Simulation summary

HSE06-D3//r2SCAN+rVV10 gives tris(silyl)amine on bare In0.5Ga0.5As(110) (molecular adsorbate, areal density 0.69 nm⁻²) (remark: the same calculation in r2SCAN+rVV10 missed its lab check; the alloy is an ordered stand-in) a ΔE_ads (negative means binding) of -1.04 eV.